Simulation summary

Task: estimate the r2SCAN shifted to the HSE06 gap result for CaAlPO in Pmc21.
Answer: onset of direct absorption at 1 per μm 3.29 eV, calculated onset above band gap 0.35 eV, onset of direct absorption at 10 per μm 3.80 eV, direct absorption at 589 nm 0.00 per μm and efficiency of an ideal solar cell 0.5 μm thick by direct absorption 2.0 %

Task: estimate the r2SCAN shifted to the HSE06 gap result for HfAs8O18 in C2/c, #15.
Answer: onset of direct absorption at 1 per μm 5.38 eV, calculated onset above band gap 0.23 eV, onset of direct absorption at 10 per μm 5.69 eV, direct absorption at 589 nm 0.00 per μm and efficiency of an ideal solar cell 0.5 μm thick by direct absorption 0.0 %

Task: estimate the r2SCAN shifted to the HSE06 gap result for FrCaAlF6 in Imma, #74.
Answer: onset of direct absorption at 1 per μm 8.88 eV, calculated onset above band gap 0.12 eV, onset of direct absorption at 10 per μm 9.85 eV, direct absorption at 589 nm 0.00 per μm and efficiency of an ideal solar cell 0.5 μm thick by direct absorption 0.0 %

Q: What does r2SCAN shifted to the HSE06 gap give for ilmenite LiNbO3?
A: The onset of direct absorption at 1 per μm is 5.53 eV, the calculated onset above band gap is 0.03 eV, the onset of direct absorption at 10 per μm is 5.74 eV, the direct absorption at 589 nm is 0.00 per μm and the efficiency of an ideal solar cell 0.5 μm thick by direct absorption is 0.0 %.

Task: estimate the r2SCAN shifted to the HSE06 gap result for Ba2HfF8 in Pnma.
Answer: onset of direct absorption at 1 per μm 9.31 eV, calculated onset above band gap 0.08 eV, onset of direct absorption at 10 per μm 10.02 eV, direct absorption at 589 nm 0.00 per μm and efficiency of an ideal solar cell 0.5 μm thick by direct absorption 0.0 %

Q: What does r2SCAN+U shifted to the HSE06 gap give for CoBPO4(OH)2 in P3121, #152?
A: The onset of direct absorption at 1 per μm is 5.15 eV, the calculated onset above band gap is 0.08 eV, the onset of direct absorption at 10 per μm is 7.77 eV, the direct absorption at 589 nm is 0.00 per μm and the efficiency of an ideal solar cell 0.5 μm thick by direct absorption is 0.0 %.

Q: What does r2SCAN+rVV10 shifted to the HSE06 gap give for C6H10O3N2·H2O in P1, #1?
A: The onset of direct absorption at 1 per μm is 6.22 eV, the calculated onset above band gap is 0.27 eV, the onset of direct absorption at 10 per μm is 6.38 eV, the direct absorption at 589 nm is 0.00 per μm and the efficiency of an ideal solar cell 0.5 μm thick by direct absorption is 0.0 %.

Task: estimate the r2SCAN shifted to the HSE06 gap result for Au2(Se2O5)(SeO3)2 in C2/c.
Answer: onset of direct absorption at 1 per μm 3.31 eV, calculated onset above band gap 0.32 eV, onset of direct absorption at 10 per μm 3.46 eV, direct absorption at 589 nm 0.00 per μm and efficiency of an ideal solar cell 0.5 μm thick by direct absorption 2.0 %

Q: What does r2SCAN+U+rVV10 shifted to the HSE06 gap give for RbSrVBr6 in P-31c?
A: The onset of direct absorption at 1 per μm is 2.91 eV, the calculated onset above band gap is 0.10 eV, the onset of direct absorption at 10 per μm is 4.96 eV, the direct absorption at 589 nm is 0.00 per μm and the efficiency of an ideal solar cell 0.5 μm thick by direct absorption is 4.1 %.

Task: estimate the r2SCAN+rVV10 shifted to the HSE06 gap result for RbGa3Br8 in C2/m, #12.
Answer: onset of direct absorption at 1 per μm 4.10 eV, calculated onset above band gap 0.03 eV, onset of direct absorption at 10 per μm 4.24 eV, direct absorption at 589 nm 0.00 per μm and efficiency of an ideal solar cell 0.5 μm thick by direct absorption 0.0 %

Task: estimate the r2SCAN+rVV10 shifted to the HSE06 gap result for C9H4Cl6O4 in P21, #4.
Answer: onset of direct absorption at 1 per μm 4.95 eV, calculated onset above band gap 0.01 eV, onset of direct absorption at 10 per μm 5.04 eV, direct absorption at 589 nm 0.00 per μm and efficiency of an ideal solar cell 0.5 μm thick by direct absorption 0.0 %

Q: What does r2SCAN+U shifted to the HSE06 gap give for MgCo2V2O8 in Pm?
A: The onset of direct absorption at 1 per μm is 3.78 eV, the calculated onset above band gap is 0.17 eV, the onset of direct absorption at 10 per μm is 4.01 eV, the direct absorption at 589 nm is 0.00 per μm and the efficiency of an ideal solar cell 0.5 μm thick by direct absorption is 0.4 %.

Q: What does r2SCAN+U shifted to the HSE06 gap give for CsK2CeF6 in R3, #146?
A: The onset of direct absorption at 1 per μm is 5.40 eV, the calculated onset above band gap is 1.60 eV, the onset of direct absorption at 10 per μm is 9.12 eV, the direct absorption at 589 nm is 0.00 per μm and the efficiency of an ideal solar cell 0.5 μm thick by direct absorption is 0.0 %.

Q: What does r2SCAN shifted to the HSE06 gap give for LiCuInF6 in P42nm, #102?
A: The onset of direct absorption at 1 per μm is 4.49 eV, the calculated onset above band gap is 0.03 eV, the onset of direct absorption at 10 per μm is 6.23 eV, the direct absorption at 589 nm is 0.00 per μm and the efficiency of an ideal solar cell 0.5 μm thick by direct absorption is 0.0 %.

Task: estimate the r2SCAN shifted to the HSE06 gap result for Cs3B6H12Se4Br in P63mc, #186.
Answer: onset of direct absorption at 1 per μm 5.66 eV, calculated onset above band gap 0.04 eV, onset of direct absorption at 10 per μm 5.76 eV, direct absorption at 589 nm 0.00 per μm and efficiency of an ideal solar cell 0.5 μm thick by direct absorption 0.0 %

Q: What does r2SCAN+U shifted to the HSE06 gap give for K3Zn2FeF9 in C2/m, #12?
A: The onset of direct absorption at 1 per μm is 6.52 eV, the calculated onset above band gap is 3.12 eV, the onset of direct absorption at 10 per μm is 7.62 eV, the direct absorption at 589 nm is 0.00 per μm and the efficiency of an ideal solar cell 0.5 μm thick by direct absorption is 0.0 %.

Q: What does r2SCAN shifted to the HSE06 gap give for CaCuPdF6 in P42nm, #102?
A: The onset of direct absorption at 1 per μm is 3.59 eV, the calculated onset above band gap is 0.05 eV, the onset of direct absorption at 10 per μm is 3.63 eV, the direct absorption at 589 nm is 0.00 per μm and the efficiency of an ideal solar cell 0.5 μm thick by direct absorption is 0.8 %.

Task: estimate the r2SCAN+rVV10 shifted to the HSE06 gap result for C9H10NO9Tb in P-1 (remark: 4f levels left out).
Answer: onset of direct absorption at 1 per μm 3.77 eV, calculated onset above band gap 0.02 eV, onset of direct absorption at 10 per μm 3.78 eV, direct absorption at 589 nm 0.00 per μm and efficiency of an ideal solar cell 0.5 μm thick by direct absorption 0.4 %

Q: What does r2SCAN+U shifted to the HSE06 gap give for Cs2Fe2P3O8F7 in Aea2, #41?
A: The onset of direct absorption at 1 per μm is 4.21 eV, the calculated onset above band gap is 0.00 eV, the onset of direct absorption at 10 per μm is 4.35 eV, the direct absorption at 589 nm is 0.00 per μm and the efficiency of an ideal solar cell 0.5 μm thick by direct absorption is 0.0 %.

Task: estimate the r2SCAN+rVV10 shifted to the HSE06 gap result for ordered K0.5Li0.5YCl4 in P2/m, #10.
Answer: onset of direct absorption at 1 per μm 6.25 eV, calculated onset above band gap 0.72 eV, onset of direct absorption at 10 per μm 6.44 eV, direct absorption at 589 nm 0.00 per μm and efficiency of an ideal solar cell 0.5 μm thick by direct absorption 0.0 %

Q: What does r2SCAN shifted to the HSE06 gap give for Li3TlCl6 in R3, #146?
A: The onset of direct absorption at 1 per μm is 3.59 eV, the calculated onset above band gap is 0.07 eV, the onset of direct absorption at 10 per μm is 3.75 eV, the direct absorption at 589 nm is 0.00 per μm and the efficiency of an ideal solar cell 0.5 μm thick by direct absorption is 0.9 %.

Task: estimate the r2SCAN shifted to the HSE06 gap result for CaMoO4 in C2/m, #12.
Answer: onset of direct absorption at 1 per μm 5.76 eV, calculated onset above band gap 0.24 eV, onset of direct absorption at 10 per μm 5.87 eV, direct absorption at 589 nm 0.00 per μm and efficiency of an ideal solar cell 0.5 μm thick by direct absorption 0.0 %

Task: estimate the r2SCAN+rVV10 shifted to the HSE06 gap result for C10H26Cl2N6NiO8 in P-1, #2.
Answer: onset of direct absorption at 1 per μm 4.94 eV, calculated onset above band gap 0.40 eV, onset of direct absorption at 10 per μm 5.13 eV, direct absorption at 589 nm 0.00 per μm and efficiency of an ideal solar cell 0.5 μm thick by direct absorption 0.0 %

Task: estimate the r2SCAN+rVV10 shifted to the HSE06 gap result for RbPbBr3 in Pnma, #62.
Answer: onset of direct absorption at 1 per μm 3.79 eV, calculated onset above band gap 0.19 eV, onset of direct absorption at 10 per μm 4.55 eV, direct absorption at 589 nm 0.00 per μm and efficiency of an ideal solar cell 0.5 μm thick by direct absorption 0.3 %

Task: estimate the r2SCAN shifted to the HSE06 gap result for K2NaH2Cl in P4/mmm.
Answer: onset of direct absorption at 1 per μm 5.33 eV, calculated onset above band gap 1.92 eV, onset of direct absorption at 10 per μm 5.64 eV, direct absorption at 589 nm 0.00 per μm and efficiency of an ideal solar cell 0.5 μm thick by direct absorption 0.0 %

Task: estimate the r2SCAN shifted to the HSE06 gap result for CdBe2Se3 in Fdd2, #43.
Answer: onset of direct absorption at 1 per μm 3.42 eV, calculated onset above band gap 0.07 eV, onset of direct absorption at 10 per μm 4.18 eV, direct absorption at 589 nm 0.00 per μm and efficiency of an ideal solar cell 0.5 μm thick by direct absorption 1.6 %

Q: What does r2SCAN shifted to the HSE06 gap give for LiZnPS4 in I-4?
A: The onset of direct absorption at 1 per μm is 4.32 eV, the calculated onset above band gap is 0.47 eV, the onset of direct absorption at 10 per μm is 5.02 eV, the direct absorption at 589 nm is 0.00 per μm and the efficiency of an ideal solar cell 0.5 μm thick by direct absorption is 0.0 %.

Task: estimate the r2SCAN+U+rVV10 shifted to the HSE06 gap result for C4H6FeO6 in P212121, #19.
Answer: onset of direct absorption at 1 per μm 3.76 eV, calculated onset above band gap 0.01 eV, onset of direct absorption at 10 per μm 6.41 eV, direct absorption at 589 nm 0.00 per μm and efficiency of an ideal solar cell 0.5 μm thick by direct absorption 0.4 %

Task: estimate the r2SCAN shifted to the HSE06 gap result for NaGaMo2O8 in C2/c, #15.
Answer: onset of direct absorption at 1 per μm 5.38 eV, calculated onset above band gap 0.20 eV, onset of direct absorption at 10 per μm 5.61 eV, direct absorption at 589 nm 0.00 per μm and efficiency of an ideal solar cell 0.5 μm thick by direct absorption 0.0 %

Task: estimate the r2SCAN+U shifted to the HSE06 gap result for Pb2CrF7 in P21/c, #14.
Answer: onset of direct absorption at 1 per μm 5.27 eV, calculated onset above band gap 0.19 eV, onset of direct absorption at 10 per μm 6.75 eV, direct absorption at 589 nm 0.00 per μm and efficiency of an ideal solar cell 0.5 μm thick by direct absorption 0.0 %

Q: What does r2SCAN shifted to the HSE06 gap give for CaMg2MnS4 in I4/mmm, #139?
A: The onset of direct absorption at 1 per μm is 3.56 eV, the calculated onset above band gap is 0.55 eV, the onset of direct absorption at 10 per μm is 4.24 eV, the direct absorption at 589 nm is 0.00 per μm and the efficiency of an ideal solar cell 0.5 μm thick by direct absorption is 0.8 %.

Q: What does r2SCAN+rVV10 shifted to the HSE06 gap give for C14H18MgO6 in P21/c, #14?
A: The onset of direct absorption at 1 per μm is 4.33 eV, the calculated onset above band gap is 0.01 eV, the onset of direct absorption at 10 per μm is 4.36 eV, the direct absorption at 589 nm is 0.00 per μm and the efficiency of an ideal solar cell 0.5 μm thick by direct absorption is 0.0 %.